Simulation summary

Experiment gives unstrained RbBr (Fm-3m) a band gap of 7.7 eV (single crystal). HSE06@PBE predicts that RbBr (Pm-3m, cubic) (under +4.5% shear between [001] and [110]) has a computed VBM–CBM gap of 5.7 eV.
PBE+D3 predicts that InGaPSb (R3m) (remark: doubtful: it includes the strain energy of another functional's geometry) has a formation energy per atom of -0.1 eV atom⁻¹.